Simulation summary

Q: What does r²SCAN give for BeCd2Zn2Te5 (Imm2)?
A: The softest optical mode frequency at q = 0 (negative if unstable) is 32.01 1/cm, the average high-frequency dielectric constant is 7.572 and the mean long-wavelength refractive index is 2.752.